Q: What does rev-vdW-DF2//r2SCAN+rVV10 give for the etch step (*O)2SiF2 + HF(g) → (*O)SiF3 + *OH (HF breaking the Si-O back bond) on amorphous SiO2 surface bearing 4.1 OH per square nanometre (site with one Si atom initially bonded to two F (1.58, 1.58 Å) and two O (1.59, 1.61 Å), 1.45 nm² surface cell) (remark: not checked against measurements; one patch of a glass that a learned potential made; one site of one small amorphous model; the surface is metastable, as it has a lower form)?
A: The adsorption energy before reaction (negative if bound) is -0.58 eV.